Computed values

Task: estimate the the Bethe-Salpeter equation (on r2SCAN's bands) result for SnSO₄ (tin(II) sulfate) (space group C2/c, No. 15).
Answer: BSE binding energy of the lowest singlet exciton 0.623 eV, E(first bright exciton) − E(S1) 287 meV, splitting between the lowest singlet and the first non-dark singlet 287 meV, first bright exciton's total oscillator strength 0.58 per nm³, f_osc (first bright exciton, optimal polarization) 1.7 per nm³ and exciton singlet–triplet splitting 636.6 meV